Q: What does r²SCAN shifted to the HSE06 gap give for Gd4NCl5 [C2/m]?
A: The refractive index at 589 nm in a direction 11° from the b axis is 2.49, the refractive index n at 11° from [100] (λ = 589 nm) is 2.79 and the refractive index at 589 nm normal to the ab plane is 2.69.

Q: What does r²SCAN+U give for trigonal Ba3PbFe2O9 [P-3m1, trigonal]?
A: The ρ × λ (worst axis) is 49.8 ×10⁻¹⁶ Ω m² and the spin polarization P of the electric current is 100 %.

Q: What does r²SCAN give for NiAu2Zn [P4mm]?
A: The unscreened Drude plasma energy is 6.50 eV, the lowest bare plasma energy over all polarisations is 6.23 eV, the LSPR quality factor −ε′/ε″ (λ = 633 nm) is 0.50, the solar absorptance of an opaque sample is 31 %, the fraction of daylight transmitted by a 10-nm-thick film is 30 % and the width of the photon-energy range with hyperbolic dispersion is 0.00 eV.

Q: What does r²SCAN+U give for beta-Cu5O2(SeO3)2Cl2?
A: The avg. Bader vol. (Cu) is 10.2 Å^3, the avg. Bader vol. (Se) is 15.0 Å^3, the avg. Bader vol. (Cl) is 25.1 Å^3 and the avg. Bader vol. (O) is 12.7 Å^3.